V₄MoC₄ in I4/m was studied in DFT (LDA), where its density of states within about 0.2 eV of the Fermi level equals 0.505 states/eV per atom.

Zr₄CuSnC₂ in P6̄m2 was studied in DFT-PBEsol, where its volume equals 16.6 Å³ per atom.

CaAu₂Sn₂ in I4/mmm was studied in PET-OMat-S (machine-learned potential), where its formation energy equals -0.42 eV per atom.

Within DFT (LDA), Cd2SnS2Se in P3m1 (on the lattice of Pb2SnS2Se) (remark: doubtful: a control may not isolate what it is meant to, or may not be quite as described) is found to have a lowest optical phonon at the zone centre (negative if imaginary) of -43.74 cm⁻¹.

ScCuRhSi₂ in F222 was studied in DFT (LDA) (remark: doubtful: it includes the strain energy of another functional's geometry), where its energy of mixing from ScRh2Si2 and ScCu2Si2 in the I4/mmm structure equals 44.73 meV/atom.

NbMo4 in R-3m was studied in rVV10, where its density of states within about 0.2 eV of the Fermi level equals 0.495 states/eV per atom.

Within PBEsol on HSE06 bands+SOC, ZrPtGe in F-43m is found to have an electron mobility at 300 K (mean over directions) of 65.28 cm²/(V s), an electron mobility at 300 K (in the strained plane, on average) of 65.28 cm²/(V s), an electron mobility at 300 K (normal to the strained plane) of 65.28 cm²/(V s), a hole mobility at 300 K (mean over directions) of 180.1 cm²/(V s), a hole mobility at 300 K (in the strained plane, on average) of 180.1 cm²/(V s) and a hole mobility at 300 K (normal to the strained plane) of 180.1 cm²/(V s).

Within mTASK, K2CaCd2Te4 in C2/m is found to have a computed smallest direct gap of 2.761 eV.

Within PET-OMAD-S+D3(BJ) (machine-learned potential), InGaS₃ in Cmc2₁ is found to have a formation energy of -0.75 eV per atom.

Within DFT (LDA), diamond (C) is found to have a static dielectric constant of 5.8. When C (Fd-3m) is measured, the static permittivity is 5.5 (diamond, undoped).

B₄P₃Sb in P3m1 (ε_[11̄00] = +1%, uniaxial) was studied in PBEsol+D3(BJ), where its volume equals 12.8 Å³ per atom.

AgCuZnGeSe4 in I-4 was studied in PET-OMat-S (machine-learned potential), where its elastic constant C44 equals 30.05 GPa, its Poisson's ratio (Hill average) equals 0.322, its longitudinal speed of sound in a polycrystal equals 3.951 km/s, its transverse speed of sound in a polycrystal equals 2.025 km/s and its elastic Debye temperature equals 233.7 K.